{"formula": "FrLi3S2", "sg": "C2/m", "xc": "HSE06", "calculated least direct gap [eV]": 3.76, "calculated band gap with spin-orbit coupling [eV]": 3.72, "calculated least direct gap with spin-orbit coupling [eV]": 3.72}
{"formula": "Cs2Ag2ZrS4", "sg": "C222, orthorhombic", "xc": "HSE06", "calculated least direct gap [eV]": 3.64, "calculated band gap with spin-orbit coupling [eV]": 3.07}